DFT results

| crystal | space group | case | method | remark | result |
|---|---|---|---|---|---|
| monoclinic ordered Zr$_{0.5}$Ti$_{0.5}$MoC$_{2}$ (010) | No. 12 | 4.6-Å-thick slab | r2SCAN meta-GGA | - | N(E) within ~0.2 eV of E$_{F}$ 0.394 states/eV per atom |
| AsTe2 | - | (0001) film, about 11 Å thick, with S for the outermost Te | DFT (PBEsol) | doubtful | N(E) within ~0.2 eV of E$_{F}$ 0.425 states/eV per atom |
| Fe$_{4}$CoAl | - | (110) slab, ~8 Å thick, outermost Al replaced by Sn | AM05 | - | N(E) within ~0.2 eV of E$_{F}$ 0.915 states/eV per atom; DOS spin polarization near E$_{F}$ -35.53 %; largest local spin magnetic moment μ$_{spin}$ 2.687 μ_B |
| cubic ordered Mg$_{0.5}$Zn$_{0.5}$Sc | No. 225 | - | r2SCAN meta-GGA | - | N(E) within ~0.2 eV of E$_{F}$ 0.913 states/eV per atom; average v$_{F}$ 2.728 10⁵ m/s |
| tetragonal Ir$_{4}$CuGa$_{3}$ (100) | No. 139 | 6.4-Å-thick slab | DFT (PBEsol) | - | N(E) within ~0.2 eV of E$_{F}$ 0.679 states/eV per atom |
| orthorhombic Pt$_{3}$Ag$_{7}$ (110) | No. 25 | 4.6-Å-thick slab | HSE12s | doubtful | N(E) within ~0.2 eV of E$_{F}$ 0.395 states/eV per atom |
| tetragonal Ti$_{4}$Mo | No. 87 | - | MS1 | - | N(E) within ~0.2 eV of E$_{F}$ 1.513 states/eV per atom |
| orthorhombic Sr$_{2}$IrO$_{3}$ | No. 71 | - | DFT (PBEsol) | - | N(E) within ~0.2 eV of E$_{F}$ 0.246 states/eV per atom; G$_{Hill}$ 68.03 GPa; VRH-averaged elastic modulus E 172.1 GPa; Hill-averaged Poisson ratio 0.264; aggregate compressional wave velocity V$_{P}$ 5.229 km s⁻¹; polycrystalline transverse sound velocity 2.959 km s⁻¹ |